Simulation summary

Within r2SCAN, Cs3DyF6 (space group C2/m) (remark: 4f levels left out) is found to have an energy above the convex hull of 0.0 meV/atom and a density of 4.72 g cm⁻³.
Within r2SCAN+rVV10, BaAlBi2 (space group P4/nmm) is found to have an unscreened free-carrier plasma energy ħω_p of 4.09 eV, a lowest principal unscreened plasma frequency of 1.80 eV, a lowest-energy plasmon of 11.23 eV, a total solar absorptance of an opaque surface of 52 %, a luminous transmittance T_lum for a 10 nm thin film of 37 % and a width of the hyperbolic region of 0.50 eV.
Within r2SCAN, Hf6Rh7Ga16 (space group Fm-3m) is found to have a Hf 5d partial density of states at the Fermi level per eV per Hf atom of 0.94, a Rh 4d partial density of states at the Fermi level per eV per Rh atom of 0.44, a Ga 4s partial density of states at the Fermi level per eV per Ga atom of 0.047 and a Ga 4p partial density of states at the Fermi level per eV per Ga atom of 0.22.
Y3BiSe6 (space group Cmc21) was studied in r2SCAN+rVV10, where its dNN(Bi–Se) equals 2.74 angstrom and its dNN(Y–Se) equals 2.85 angstrom.
Within HSE06, CsLi2PuBr6 (space group R3) is found to have a computed smallest direct band-gap energy Eg,dir of 3.41 eV.
SrRhSi2 (space group R-3m) was studied in r2SCAN, where its EFG tensor eigenvalue Vzz for Si equals 1.69 ×10²¹ V/m² and its Si-site field-gradient asymmetry parameter equals 0.00.
IrPtGe2 (space group P21/m) was studied in r2SCAN, where its computed bandgap equals 0.00 eV.
Sr2RhPt3Bi4 (space group P-4m2) was studied in r2SCAN+rVV10, where its occupation n_6p per Bi atom equals 3.5 and its centre of gravity of the occupied Bi 6p states with respect to the Fermi energy equals -3.61 eV.
Cs2PaCl7 (space group C2/c) was studied in r2SCAN+rVV10, where its energy above the convex hull equals 18 meV/atom, its cohesive energy of the solid equals 4.07 eV atom⁻¹, its density equals 3.99 g cm⁻³ and its SOC-corrected formation energy equals -2.314 eV atom⁻¹.
ScTi2InN (space group P4/mmm) was studied in r2SCAN, where its G equals 76.4 GPa, its E-modulus equals 193 GPa, its Poisson ratio equals 0.26, its density equals 5.70 g cm⁻³, its K equals 135 GPa and its elastic anisotropy (universal index) equals 0.29.
Within r2SCAN, RbLiLa2O4 (space group Cmcm) is found to have a me*[100] of 0.64 m₀, a me*[010] of 1.1 m₀ and an electron effective mass along the c axis of 1.9 m₀.
Within r2SCAN, Fe3Co (space group P4/mmm) is found to have an EFG tensor eigenvalue Vzz for Co of 0.99 ×10²¹ V/m², a Co-site field-gradient asymmetry parameter of 0.00, a size of the Co NMR quadrupolar coupling CQ of 10.1 MHz and a highest ν_NQR(Co) of 2.16 MHz.